Computed values

| crystal | symmetry | theory | remark | net spin moment [μB/atom] |
|---|---|---|---|---|
| cobalt gold molybdenum telluride CoAu2Mo2Te5 | R-3m | r2SCAN+rVV10 | the magnetic order is undecided | 0.16 |
| Hf5MnSn3 | P63/mcm | r2SCAN | the magnetic order is undecided | 0.00 |
| Mn2Ni2GeTe | I-42d | r2SCAN | - | 1.34 |
| barium strontium beryllium oxide Ba2Sr2BeO5 | Pmc21 | r2SCAN+rVV10 | - | 0.00 |
| Ti2Co3CuGa2 | P4/nmm | PBEsol | the magnetic order is undecided | 0.09 |
| manganese iron arsenide MnFeAs | P-62m | r2SCAN | - | 0.00 |
| MnAlZrO5 | Cmc21 | HSE06 | - | 0.00 |
| indium tantalum nitride InTa3N6 | Pbcm | r2SCAN | - | 0.00 |
| Nb3N4 | Cmcm | r2SCAN | - | 0.00 |
| Mn3HTe2Br | P2221 | HSE06+D3 | - | 0.00 |
| intermetallic CoPd5 | P4/mmm | r2SCAN | - | 0.60 |
| Y2Cu3 | Cmcm | r2SCAN | - | 0.00 |